We ran PBE0-D3(BJ)//ωB97X-D3(BJ) on the gas-phase dissociation GaMeI2 → GaMeI + I (remark: not checked against measurements) and found that its bond strength (BDE, 0 K) is 3.08 eV.
When the gas-phase dissociation Co(allyl)(CO)3 → Co(allyl)(CO)2 + CO is calculated with PBE0-D3(BJ)//ωB97X-D3(BJ) (remark: not checked against measurements), the bond strength (BDE, 0 K) is 1.05 eV.